PBEsol gives AsInO3 (Pna2_1) a formation enthalpy of -1.4 eV per atom.
optB86b-vdW gives CaMg2Se3 (Immm) a formation enthalpy of -1.6 eV per atom.
PBEsol gives AuGaTe2 (I-42d) a formation enthalpy of -0.2 eV per atom.
MACE-MPA-0 (machine-learned potential) gives Ti3NbGa2N2 (P3m1) a formation enthalpy of -1.1 eV per atom.
PBEsol predicts that ordered Mg0.2Cd0.4Hg0.4Te (I-4m2) has a formation enthalpy of -0.4 eV per atom.
HSE06 predicts that MoRu4Co (R3) has a formation enthalpy of 0.2 eV per atom.
mBEEF predicts that ordered Hg0.5Zn0.5SnP2 (I-4) (remark: doubtful: it includes the strain energy of another functional's geometry) has a formation enthalpy of -0.1 eV per atom.
PBEsol predicts that rhenium selenide sulfide (ReSeS) (P2/m) (remark: doubtful: it includes the strain energy of another functional's geometry) has a formation enthalpy of -0.4 eV per atom.
r2SCAN gives Ru2NiAl3 (Cmmm) a formation enthalpy of -0.8 eV per atom.
LDA gives La2Se3 (Pnma) (remark: doubtful: it includes the strain energy of another functional's geometry) a formation enthalpy of -2.0 eV per atom. Measurements on La2Se3 (I-43d) find a formation enthalpy of -223 kcal/mol (298 K).
r2SCAN+D3(BJ) gives WTiSe3Te (P3m1) a formation enthalpy of -0.7 eV per atom.
r2SCAN gives Ba2Ag2SeTeF2 (P4mm) a formation enthalpy of -2.2 eV per atom.
HSE06 gives AgIn4Sb (C2/m) (remark: doubtful: it includes the strain energy of another functional's geometry) a formation enthalpy of 0.1 eV per atom.
PET-OMat-S (machine-learned potential) predicts that ordered Sr0.5Ca0.5Ag (Amm2) has a formation enthalpy of -0.3 eV per atom.
r2SCAN predicts that ordered Sn0.5Ge2.5Nb2 (R3m) has a formation enthalpy of 0.1 eV per atom.
LDA gives ordered Mg0.2Cd0.8Te0.4S0.6 (Cm) (remark: doubtful: it includes the strain energy of another functional's geometry) a formation enthalpy of -0.6 eV per atom.
LDA gives Ge3S4Se2 (P3m1) (remark: doubtful: it includes the strain energy of another functional's geometry) a formation enthalpy of -0.3 eV per atom.
PBEsol predicts that La2AlSi (Amm2) has a formation enthalpy of -0.6 eV per atom.
r2SCAN predicts that Cu2SnSeTe2 (Cmc2_1) has a formation enthalpy of -0.2 eV per atom.
HSE06 gives ordered LaP0.25As0.25Sb0.5 (P2/m) a formation enthalpy of -1.6 eV per atom.
rev-vdW-DF2 predicts that BaCuGa2 (R-3m) (remark: doubtful: it includes the strain energy of another functional's geometry) has a formation enthalpy of -0.3 eV per atom.
PBEsol predicts that SrAlSiN3 (P21) has a formation enthalpy of -1.4 eV per atom.
LDA gives CsAgC2 (P4_2/mmc) (remark: doubtful: it includes the strain energy of another functional's geometry) a formation enthalpy of 0.5 eV per atom.
RPA@r2SCAN gives LaYC4 (Cmmm) (remark: doubtful: it includes the strain energy of another functional's geometry) a formation enthalpy of -0.3 eV per atom.